BiRuCa2O6 (No. 12) was studied in HSE06 (remark: doubtful: it includes the strain energy of another functional's geometry), where its energy of formation equals -1.86 eV per atom.
Mn3Co2PtRu2 (Fmm2) was studied in PBEsol (remark: not the ground state), where its energy of formation equals 0.02 eV per atom.
Pb7S5Se2 (No. 166) was studied in LDA (remark: doubtful: it includes the strain energy of another functional's geometry), where its energy of formation equals -0.66 eV per atom.
Within rev-vdW-DF2, BiIn5Se9 (No. 8) is found to have an energy of formation of -0.47 eV per atom.
Within RPA@r²SCAN, Ti2S2SeTe (No. 6) is found to have an energy of formation of -1.10 eV per atom.
NaBrF6 (R-3m) was studied in LDA, where its energy of formation equals -1.59 eV per atom.
Within PBEsol, SnGeSe2 (Fd-3m) is found to have an energy of formation of -0.34 eV per atom.
ZnIn4P4O (R3m) was studied in r2SCAN, where its energy of formation equals -0.44 eV per atom.
Within mBEEF, CaB2S4 (No. 87) (remark: doubtful: it includes the strain energy of another functional's geometry) is found to have an energy of formation of -0.98 eV per atom.
Within r2SCAN, LuPt5 (P6/mmm) is found to have an energy of formation of -0.67 eV per atom.
Within vdW-DF-cx, C2H3CuClN (No. 11) (remark: doubtful: it includes the strain energy of another functional's geometry) is found to have an energy of formation of -0.05 eV per atom.
Ge2S5 (No. 12) was studied in HSE06, where its energy of formation equals 0.12 eV per atom.
B5P2AsSb2 (No. 44) was studied in r2SCAN, where its energy of formation equals 0.03 eV per atom.
MgO4 (P2/m) was studied in r2SCAN (remark: doubtful: a missing or small moment may come from starting with too little spin, or none), where its energy of formation equals -0.78 eV per atom.
Zr6N6TeS2 (P-31m) was studied in HSE06, where its energy of formation equals -1.73 eV per atom.
Ru3WCu2Ti2 (No. 99) was studied in rMS-RPBEl, where its energy of formation equals -0.09 eV per atom.
TaNbSe5 (Pm) was studied in LAK (remark: doubtful: it includes the strain energy of another functional's geometry), where its energy of formation equals -0.40 eV per atom.
Within SG4, Al6N3PAs2 (No. 156) (remark: doubtful: it includes the strain energy of another functional's geometry) is found to have an energy of formation of -0.51 eV per atom.
Pb2InLiO6 (No. 162) was studied in MACE-MPA-0 (machine-learned potential), where its energy of formation equals -1.26 eV per atom.
tantalum disulphide (No. 42) (input structure: Cmm2, No. 35) was studied in HSE06+D3(BJ), where its energy of formation equals -1.28 eV per atom. Experiment gives TaS2 (phase not stated) a formation enthalpy of -1.22 eV/atom (298 K).
Pt3TiHf4 (No. 65) was studied in PBEsol, where its energy of formation equals -0.75 eV per atom.
Within SevenNet-l3i5 (machine-learned potential), Rb2Sn2PBi (No. 156) is found to have an energy of formation of -0.31 eV per atom.
ordered Al0.5Ga0.5Br3 (No. 225) was studied in PBEsol, where its energy of formation equals -0.76 eV per atom.
Within PBEsol, Ni4PtFe (No. 12) is found to have an energy of formation of -0.10 eV per atom.
Within rMS-RPBEl, ordered Ag4Al1.5Ga1.5 (No. 6) (Pm configuration, 58% heteroatomic pairs) (remark: doubtful: it includes the strain energy of another functional's geometry) is found to have an energy of formation of -0.06 eV per atom.
Mg2SrO3 (No. 71) was studied in HSE06, where its energy of formation equals -2.76 eV per atom.
Within HSE06, In4AuCu2 (No. 12) (remark: doubtful: it includes the strain energy of another functional's geometry) is found to have an energy of formation of -0.08 eV per atom.
Ga2Ag2SSe3 (No. 1) (P1 configuration, 50% heteroatomic pairs) was studied in PBEsol, where its energy of formation equals -0.32 eV per atom.
Within SevenNet-l3i5+D3(BJ) (machine-learned potential), C16H11BrO (No. 1) is found to have an energy of formation of -0.09 eV per atom.
CaLaIrPt (Amm2) was studied in rVV10 (remark: doubtful: it includes the strain energy of another functional's geometry), where its energy of formation equals -0.77 eV per atom.
CdSnGe2P3As (P1) was studied in r2SCAN, where its energy of formation equals 0.00 eV per atom.
Within LAK, CoNb5Si2 (No. 115) (remark: doubtful: it includes the strain energy of another functional's geometry) is found to have an energy of formation of -0.21 eV per atom.